ωB97M-V//ωB97X-D3(BJ) gives the gas-phase dissociation TiCl3(OEt)⁻ → TiCl3 + OEt⁻ (remark: not checked against measurements) a dissociation energy at 0 K of 4.69 eV. ωB97M-V//ωB97X-D3(BJ) predicts that the gas-phase dissociation AlH(NEt2)⁻ → Al(NEt2) + H⁻ (remark: not checked against measurements) has a dissociation energy at 0 K of 2.03 eV. ωB97M-V//ωB97X-D3(BJ) predicts that the gas-phase dissociation Rh(acac)(cod)⁻ → Rh(cod)⁻ + acac (acac: acetylacetonato, cod: 1,5-cyclooctadiene) (remark: not checked against measurements; a ground state's spin is unsure; the ion is at best metastable) has a dissociation energy at 0 K of 4.19 eV. ωB97M-V//ωB97X-D3(BJ) gives TaCl5(PH3)⁻(g) → TaCl4(PH3)⁻(g) + Cl(g) (remark: not checked against measurements) a dissociation energy at 0 K of 4.09 eV.